DFT results

Task: estimate the PBE+D3(BJ) result for MgTiO3 (P4mm).
Answer: calculated minimum direct band gap 3.182 eV
Experimentally, MgTiO3 (geikielite, R-3) has a band gap of 3.7 eV.

Q: What does rev-vdW-DF2 give for LaYRh$_6$Al$_4$ (P6/mmm)?
A: The lowest zone-centre optic mode frequency (negative when imaginary) is 18.64 cm⁻¹.